First-principles data

At the r²SCAN level, Cr₅NiS₈ (P2/m) (remark: metallic, and in good metals electrons carry most of the heat) shows a Pugh ratio (K/G) of 1.60, a compressional wave velocity of 6.07 km/s, a v_t of 3.54 km/s, a mean sound velocity v_m of 3.93 km/s, a T_D of 458 K and a κ_min of 1.1 W/(m K).
According to r²SCAN, Zn₄TiZr (Pmmm) has a highest spin moment in any atom-centred sphere of 0.64 μB.
At the HSE level, CeNa₂KBr₆ (R3) shows a computed smallest direct band-gap energy E_g,dir of 4.85 eV.
According to r²SCAN, antiperovskite tetramanganese nitride has a bulk elastic modulus of 136 GPa.
According to r²SCAN, Rh₂Ni₃Fe₃ (Pmmm) has a shortest Ni–Ni bond length of 2.52 Å, a Fe–Rh nearest-neighbor distance of 2.54 Å and a Fe–Ni nearest-neighbor distance of 2.55 Å.
At the r2SCAN shifted to the HSE06 gap level, CaGeP₂ (C2/c) shows a computed offset of the absorption onset above the band gap of 0.33 eV, a lowest photon energy with direct absorption coefficient α_dir ≥ 10 μm⁻¹ of 2.29 eV, an α_direct at λ = 589 nm of 4.8 per μm and a theoretical maximum power conversion efficiency of a 0.5 μm thick solar cell from direct absorption of 22.6 %.
According to r²SCAN, AgCuS (Fddd) has an electron occupation of the 4d subshell per silver atom of 9.9, a normalized first moment of the occupied Ag 4d projected density of states about the VBM of -3.89 eV, an electron occupation of the 3d subshell per copper atom of 9.7, a normalized first moment of the occupied Cu 3d projected density of states about the VBM of -2.28 eV, an electron occupation of the 3p subshell per sulfur atom of 5.0 and a normalized first moment of the occupied S 3p projected density of states about the VBM of -3.98 eV.
According to r2SCAN+rVV10, the 119Sn Mössbauer spectrum of Cs2SnSe3 (C2/m) has a Sn isomer shift δ (vs. CaSnO₃ or SnO₂) of 1.51 mm/s, a quadrupole splitting ΔE_Q of Sn of 1.18 mm/s, a V_zz at the Sn nucleus of -12.9 ×10²¹ V/m² and a tin electric field gradient (EFG) asymmetry parameter of 0.81.
At the HSE level, PuEr₂Ca₃N₆ (C2/m) (remark: 4f levels left out) shows a computed band-gap energy of 1.5 eV.
At the r²SCAN level, Zn₂MgLa₃ (P4/mmm) shows a plasma frequency of 3.32 eV, an rms band velocity at the Fermi level of 3.49 ×10⁵ m/s, a ρ_0 × λ of 18.7 ×10⁻¹⁶ Ω m², a min. plasma freq. of 3.29 eV, a largest intraband plasma frequency of 3.34 eV and a ρ × λ (best axis) of 18.0 ×10⁻¹⁶ Ω m².
At the r2SCAN+U level, Fe₄LuBaO₇ (P2₁) shows an electron occupation of the 3d subshell per iron atom of 6.1, a normalized first moment of the occupied Fe 3d projected density of states about the VBM of -4.26 eV, an electron occupation of the 2p subshell per oxygen atom of 5.2 and a normalized first moment of the occupied O 2p projected density of states about the VBM of -3.96 eV.
According to r²SCAN, LaRhSb (Pnma) has an elastic stiffness constant C11 of 134 GPa, an elastic stiffness constant C12 of 63.5 GPa, an elastic stiffness constant C13 of 68.4 GPa, an elastic stiffness constant C22 of 158 GPa, an elastic stiffness constant C23 of 99.7 GPa and an elastic stiffness constant C33 of 139 GPa.